Crystal & Symmetry & System & Functional & Remark & Result \\
\hline
In at the coincidence interface of Ru(0001) with β-Si$_3$N$_4$(0001) & - & A = 1.58 nm² per solute, coincidence lattice of 25:3 surface meshes, azimuthal rotation 30°, Si$_3$N$_4$ strained by 2.6% and 2.6% & DFT-r2SCAN & this method missed its lab check; an idealized interface, with no sites tried inside the Si3N4; may not be fully relaxed; the fracture surfaces are metastable & change in Griffith work of interfacial separation per solute atom (Rice-Wang, negative if embrittling), solute on the ruthenium fracture surface -1.08 eV; change in work of separation per unit area (solute on the Ru fracture surface) -0.11 J/m2 \\
wurtzite GaN & P63mc & Mn on Ga's site next to Zn on Ga's site, charge +1, spin 1, about Cs symmetry, nucleus: Zn with 4 N at 1.99 to 2.18 Å, part of the defect, 3.24 Å from the atom with the most spin & r2SCAN on HSE06 geometries & the isotropic part lacks core polarization & isotropic hyperfine coupling constant of ⁶⁷Zn 3.27 MHz; Zn-67 anisotropic HFCC A$_{dip}$ (A∥ = A$_{iso}$ + 2A_dip) 0.35 MHz \\
otherwise adsorbate-free InP(110) surface & - & reaction H* + H* → H2(g) (recombinative desorption) at two top atoms that face each other across a trough (In-H and P-H), slab model with a 1.47 nm² lateral cell & transition-state theory on rev-vdW-DF2//r2SCAN+rVV10 & r2SCAN+rVV10 missed its lab check on barriers & lg(k/s⁻¹) at 400 °C 8.6; lg(k/s⁻¹) at 550 °C 9.4; lg(k/s⁻¹) at 700 °C 9.9 \\
HZO & Pc & fluorine-titanium pair (FO–TiHf), polar orthorhombic phase, Hf and Zr in alternate (001) planes, charge -1, spin 1, on the O site with 2 Hf and 1 Zr at a mean 2.11 Å, about C1 symmetry, nucleus: O with 1 Hf at 2.10 Å, 2 Zr at 2.13 to 2.18 Å and 1 Ti at 2.20 Å, 2.2 Å from the atom with the most spin & r2SCAN on HSE06 geometries & the sign means little, as η is near 1 & ¹⁷O NQCC 0.76 MHz \\